HfSiO₄ (I4₁/amd), Sn replacing Hf, total spin moment of 0 μB in the 0 charge state and 1 μB in the -1 charge state; DD-r²SCAN + one-dimensional multiphonon theory with HSE06 coupling (remark: one charge is never the lowest (negative U); such values missed their lab check badly, and real capture can be far faster); direct multiphonon capture cross-section at 300 K (electron capture at charge 0): 5.5e-17 cm²
diamond cubic Si (Fd-3m), Au on Si's site next to Sn on Si's site, net spin 1 μB at charge 0 and 0 μB at charge -1; HSE06 + one-dimensional multiphonon theory (remark: from an extrapolated curve; other routes probably dominate; such values missed their lab check badly, and real capture can be far faster); direct multiphonon capture cross-section at 300 K (hole capture at charge -1): 5.1e-23 cm²; direct multiphonon capture cross-section at 450 K (hole capture at charge -1): 1.7e-20 cm²; direct multiphonon capture coefficient at 300 K (hole capture at charge -1): 7.9e-16 cm³/s; activation energy of the capture cross-section near 300 K (hole capture at charge -1): 0.40 eV
monoclinic HfO2 (P21/c), La on Hf's site next to interstitial Cu, net spin 0 μB at charge +2 and 1 μB at charge +1, in a metastable form at charge +1; DD-r²SCAN + one-dimensional multiphonon theory with HSE06 coupling (remark: the host also self-traps holes; such values missed their lab check badly, and real capture can be far faster); direct multiphonon capture cross-section at 300 K (hole capture at charge +1): 1.7e-17 cm²
α-quartz GeO₂ (P3₁21), Mg replacing Ge, total spin moment of 1 μB in the +1 charge state and 0 μB in the 0 charge state; DD-r²SCAN + one-dimensional multiphonon theory with HSE06 coupling (remark: it has rearranged away from the named sites; the same atoms are lower as another defect; from an extrapolated curve; such values missed their lab check badly, and real capture can be far faster); direct multiphonon capture cross-section at 300 K (hole capture at charge 0): 9.2e-20 cm²
alpha-quartz SiO2 (P3221), C on O's site next to interstitial K, net spin 2 μB at charge +1 and 1 μB at charge 0, in a metastable form at charge +1; HSE06 + one-dimensional multiphonon theory (remark: a lower electronic state was found; one vibration describes it poorly; near or past the s-wave limit, so it only shows fast capture; such values missed their lab check badly, and real capture can be far faster); direct multiphonon capture cross-section at 300 K (hole capture at charge 0): 2.6e-14 cm²; direct multiphonon capture cross-section at 150 K (hole capture at charge 0): 3.4e-14 cm²; direct multiphonon capture cross-section at 450 K (hole capture at charge 0): 2.3e-14 cm²; direct multiphonon capture coefficient at 300 K (hole capture at charge 0): 1.5e-07 cm³/s; activation energy of the capture cross-section near 300 K (hole capture at charge 0): -0.01 eV
HfZrO4 (Pc), vacancy of O next to interstitial H, on the O site with 1 Hf + 2 Zr neighbours at a mean 2.11 Å, net spin 0 μB at charge -1 and 1 μB at charge -2, in a metastable form at charge -1; HISS + one-dimensional multiphonon theory with HSE06 coupling (remark: such values missed their lab check badly, and real capture can be far faster); direct multiphonon capture cross-section at 300 K (electron capture at charge -1): 1.4e-16 cm²
C (Fd-3m), N on C's site, net spin 1 μB at charge 0 and 0 μB at charge -1; r²SCAN + one-dimensional multiphonon theory with HSE06 coupling (remark: such values missed their lab check badly, and real capture can be far faster); direct multiphonon capture cross-section at 300 K (electron capture at charge 0): 1.3e-15 cm²
4H-SiC (P63mc), Si on C's site next to interstitial H, on the hexagonal site of C, net spin 1 μB at charge 0 and 0 μB at charge -1, in a metastable form at charge -1; DD-r²SCAN + one-dimensional multiphonon theory with HSE06 coupling (remark: one charge is never the lowest (negative U); such values missed their lab check badly, and real capture can be far faster); direct multiphonon capture cross-section at 300 K (electron capture at charge 0): 2e-16 cm²
GaN, Ca replacing Ga next to a Ga monovacancy, total spin moment of 2 μB in the -2 charge state and 1 μB in the -3 charge state; DD-r²SCAN + one-dimensional multiphonon theory with HSE06 coupling (remark: one charge is never the lowest (negative U); the pair isn't bound at some charges; depends on where the coupling is taken; such values missed their lab check badly, and real capture can be far faster); direct multiphonon capture cross-section at 300 K (electron capture at charge -2): 9.6e-24 cm²
monoclinic Ga₂O₃, Ga monovacancy next to the H interstitial, at the Ga site with 4 O neighbors (average distance 1.84 Å), spin moment 2 μB in the +2 charge state and 1 μB in the +1 charge state; DD-r²SCAN + one-dimensional multiphonon theory with HSE06 coupling (remark: the same atoms are lower as another defect; the carrier changes its orbital on the way; one vibration describes it poorly; from an extrapolated curve; other routes probably dominate; such values missed their lab check badly, and real capture can be far faster); direct multiphonon capture cross-section at 300 K (electron capture at charge +2): 1.2e-17 cm²
antiferrodistortive SrTiO₃, Ti monovacancy, μ_tot(q = 0) = 0 μB, μ_tot(q = -1) = 1 μB, q = 0 in a metastable atomic configuration; HSE06 + one-dimensional multiphonon theory (remark: a lower electronic state was found; one charge is never the lowest (negative U); one charge would lose its carrier to a band; depends on the cell's size; may include a distortion of the host itself; other routes probably dominate; such values missed their lab check badly, and real capture can be far faster); direct multiphonon capture cross-section at 300 K (hole capture at charge -1): 1.3e-19 cm²; direct multiphonon capture cross-section at 150 K (hole capture at charge -1): 5.4e-23 cm²; direct multiphonon capture cross-section at 450 K (hole capture at charge -1): 2.5e-18 cm²; direct multiphonon capture coefficient at 300 K (hole capture at charge -1): 8.8e-13 cm³/s; activation energy of the capture cross-section near 300 K (hole capture at charge -1): 0.22 eV
AlN, Si replacing Al next to a N monovacancy, total spin moment of 0 μB in the 0 charge state and 1 μB in the -1 charge state; r²SCAN + one-dimensional multiphonon theory with HSE06 coupling (remark: other routes probably dominate; such values missed their lab check badly, and real capture can be far faster); direct multiphonon capture cross-section at 300 K (electron capture at charge 0): 3.6e-17 cm²
zinc-blende InP (F-43m), P on In's site, net spin 1 μB at charge +1 and 0 μB at charge 0, in a metastable form at charge 0; DD-r²SCAN + one-dimensional multiphonon theory with HSE06 coupling (remark: such values missed their lab check badly, and real capture can be far faster); direct multiphonon capture cross-section at 300 K (electron capture at charge +1): 3e-13 cm²
InGaZnO4 (P2/m), Al on Ga's site next to a vacancy of Zn, with its cations ordered, net spin 1 μB at charge -1 and 0 μB at charge -2; HISS + one-dimensional multiphonon theory with HSE06 coupling (remark: one charge is never the lowest (negative U); the carrier changes its orbital on the way; from an extrapolated curve; near or past the s-wave limit, so it only shows fast capture; such values missed their lab check badly, and real capture can be far faster); direct multiphonon capture cross-section at 300 K (hole capture at charge -2): 2.4e-13 cm²
beta-Si₃N₄, Hf replacing Si next to Mg replacing Si, total spin moment of 0 μB in the 0 charge state and 1 μB in the -1 charge state; r²SCAN + one-dimensional multiphonon theory with HSE06 coupling (remark: one vibration describes it poorly; from an extrapolated curve; other routes probably dominate; such values missed their lab check badly, and real capture can be far faster); direct multiphonon capture cross-section at 300 K (hole capture at charge -1): 2.1e-21 cm²
monoclinic ZrO₂ (P2₁/c), Sb replacing Zr, total spin moment of 1 μB in the 0 charge state and 0 μB in the -1 charge state; DD-r²SCAN + one-dimensional multiphonon theory with HSE06 coupling (remark: one charge is never the lowest (negative U); such values missed their lab check badly, and real capture can be far faster); direct multiphonon capture cross-section at 300 K (electron capture at charge 0): 1e-19 cm²
hexagonal BN, H interstitial, total spin moment of 0 μB in the +1 charge state and 1 μB in the 0 charge state; r²SCAN + one-dimensional multiphonon theory with HSE06 coupling (remark: one charge is never the lowest (negative U); the carrier changes its orbital on the way; from an extrapolated curve; such values missed their lab check badly, and real capture can be far faster); direct multiphonon capture cross-section at 300 K (electron capture at charge +1): 1.8e-14 cm²
bixbyite Y₂O₃, N replacing O, μ_tot(q = +4) = 1 μB, μ_tot(q = +3) = 2 μB, q = +3 in a metastable atomic configuration; HISS + one-dimensional multiphonon theory with HSE06 coupling (remark: it has rearranged away from the named sites; one charge is never the lowest (negative U); a lower electronic state was found; from an extrapolated curve; other routes probably dominate; such values missed their lab check badly, and real capture can be far faster); direct multiphonon capture cross-section at 300 K (electron capture at charge +4): 2.9e-20 cm²
GaP, Ti replacing Ga, total spin moment of 0 μB in the +1 charge state and 1 μB in the 0 charge state; DD-r²SCAN + one-dimensional multiphonon theory with HSE06 coupling (remark: other routes probably dominate; depends on where the coupling is taken; such values missed their lab check badly, and real capture can be far faster); direct multiphonon capture cross-section at 300 K (hole capture at charge 0): 1.6e-23 cm²
rutile SnO2 (P42/mnm), Ni on Sn's site, net spin 3 μB at charge -1 and 2 μB at charge -2; HSE06 + one-dimensional multiphonon theory (remark: the spin is unsure; other routes probably dominate; such values missed their lab check badly, and real capture can be far faster); direct multiphonon capture cross-section at 300 K (electron capture at charge -1): 1.4e-20 cm²; direct multiphonon capture cross-section at 150 K (electron capture at charge -1): 6e-21 cm²; direct multiphonon capture cross-section at 450 K (electron capture at charge -1): 2e-20 cm²; direct multiphonon capture coefficient at 300 K (electron capture at charge -1): 3.5e-13 cm³/s; activation energy of the capture cross-section near 300 K (electron capture at charge -1): 0.02 eV; direct multiphonon capture cross-section at 300 K (hole capture at charge -2): 3.5e-18 cm²
alpha-Al₂O₃, La replacing Al next to an O monovacancy, μ_tot(q = +2) = 0 μB, μ_tot(q = +1) = 1 μB, q = +1 in a metastable atomic configuration; r²SCAN + one-dimensional multiphonon theory with HSE06 coupling (remark: other routes probably dominate; such values missed their lab check badly, and real capture can be far faster); direct multiphonon capture cross-section at 300 K (electron capture at charge +2): 1e-20 cm²
ZrSiO₄ (I4₁/amd), Zr monovacancy, total spin moment of 1 μB in the +1 charge state and 0 μB in the 0 charge state; r²SCAN + one-dimensional multiphonon theory with HSE06 coupling (remark: the spin is unsure; from an extrapolated curve; near or past the s-wave limit, so it only shows fast capture; such values missed their lab check badly, and real capture can be far faster); direct multiphonon capture cross-section at 300 K (hole capture at charge 0): 1.3e-14 cm²
Si2N2O (Cmc21), N on O's site, net spin 1 μB at charge 0 and 0 μB at charge -1; HSE06 + one-dimensional multiphonon theory (remark: from an extrapolated curve; other routes probably dominate; near or past the s-wave limit, so it only shows fast capture; such values missed their lab check badly, and real capture can be far faster); direct multiphonon capture cross-section at 300 K (hole capture at charge -1): 6.1e-15 cm²; direct multiphonon capture cross-section at 150 K (hole capture at charge -1): 7.7e-15 cm²; direct multiphonon capture cross-section at 450 K (hole capture at charge -1): 7.7e-15 cm²; direct multiphonon capture coefficient at 300 K (hole capture at charge -1): 4.7e-08 cm³/s; activation energy of the capture cross-section near 300 K (hole capture at charge -1): 0.01 eV
rutile TiO2 (P42/mnm), Ga on Ti's site, net spin 2 μB at charge +1 and 1 μB at charge 0; HISS + one-dimensional multiphonon theory with HSE06 coupling (remark: depends on the cell's size; the host also self-traps holes; from an extrapolated curve; such values missed their lab check badly, and real capture can be far faster); direct multiphonon capture cross-section at 300 K (hole capture at charge 0): 2.4e-15 cm²